At the band alignment (HSE06, as a correction to r²SCAN) level, the (-112) surface of Sc2HfO5 [P-1] (against: GaAs) shows a barrier for electrons from GaAs by HSE06 of 2.14 eV, a barrier for holes from GaAs by HSE06 of 2.22 eV and a limiting barrier from GaAs by HSE06 at the most stable face of 2.14 eV.